First-principles data

DFT (r2SCAN) run on ScMo₃ [Immm] finished: scandium electric field gradient (Vzz) = 1.34 ×10²¹ V/m², ηQ(Sc) = 0.74, absolute value of eQV_zz/h at the scandium nucleus = 7.14 MHz, highest Sc NQR frequency = 1.44 MHz
DFT (r2SCAN) run on V2Mn12P7 [P-6] finished: electron occupation of the 3d subshell per vanadium atom = 3.9, occupied V 3d band center relative to the Fermi level = -1.79 eV, electron occupation of the 3d subshell per manganese atom = 5.8, occupied Mn 3d band center relative to the Fermi level = -2.75 eV, electron occupation of the 3p subshell per phosphorus atom = 3.9, occupied P 3p band center relative to the Fermi level = -5.32 eV
r2SCAN+rVV10 run on In₂AlSe₄ [I4̄2m] finished: imaginary part of the dielectric constant due to interband transitions at 0.5 eV = 1.7, imaginary part of the dielectric constant due to interband transitions at 0.75 eV = 1.3, imaginary part of the dielectric constant due to interband transitions at 1 eV = 1.3, imaginary part of the dielectric constant due to interband transitions at 1.25 eV = 0.86, imaginary part of the dielectric constant due to interband transitions at 1.5 eV = 0.47, imaginary part of the dielectric constant due to interband transitions at 2 eV = 1.4
DFT (r2SCAN) run on Nb₆W₅Fe [Immm] finished: mean atomic volume = 16.5 Å3/atom
DFT (r2SCAN) run on Y4MgAg3 [Pmmm] finished: heat of formation = -0.26 eV atom⁻¹
r2SCAN+rVV10 run on K₄AgPu₃Se₈ [R3̄m] finished: spin polarization of the current = 100 %
DFT (r2SCAN) run on PaOSCl [R3m] finished: r2SCAN-calculated gap in the absence of spin-orbit effects = 1.97 eV
r2SCAN+rVV10 run on La₁₂Co₅S [C2/m] finished: maximum integrated spin magnetization within an atomic sphere = 0.32 μB
DFT (r2SCAN) run on Ta₅VRu₆ [Immm] finished: fractional change in magnetic moment per fractional change in volume = 5.42, bulk modulus of elasticity = 255 GPa
DFT (r2SCAN) run on PrAsS [Pnma] finished: imaginary part of the dielectric constant due to interband transitions at 3 eV = 9.1, imaginary part of the dielectric constant due to interband transitions at 5 eV = 11
DFT (r2SCAN) run on Ta₁₂MoO₃₃ [C2] finished: electron band mass = 0.90 mₑ
DFT (r2SCAN) run on LuPt₂Si [Pnma] finished: CIE L* = 75, color coordinate a* = 0.00, yellowness (b*) = 1, chroma in the CIE L*a*b* colour space = 1